Calculations on tantalum substituting for boron in h-boron nitride in P63/mmc, hexagonal with HSE06 hybrid DFT yield a d_min(Ta–N), q = +2 of 1.86 angstrom, a Ta dopant offset from the lattice site at q = +2 of 1.08 angstrom, a d_min(Ta–N), q = +1 of 1.90 angstrom, a Ta dopant offset from the lattice site at q = +1 of 1.15 angstrom, a d_min(Ta–N), q = 0 of 1.95 angstrom and a Ta dopant offset from the lattice site at q = 0 of 1.27 angstrom.